Computed values

La2SnSe4 (I-42d), element: Sn by PBEsol, harmonic -> PBEsol rms displacement of Sn along one axis at 298 K 0.176 Å